| crystal | case | method | remark | net p spin on the atom (in its PAW sphere) [electrons] |
|---|---|---|---|---|
| sapphire (Al<sub>2</sub>O<sub>3</sub>) | Hf<sub>Al</sub>–Ge<sub>Al</sub> center, charge +1, spin 1/2, about C3 symmetry, nucleus: O with 2 Al at 1.83 Å and 1 Hf at 2.06 Å, 2.34 Å from the atom with the most spin, mean of 3 alike | HSE06 | this charge is never the stable one | 0.087 |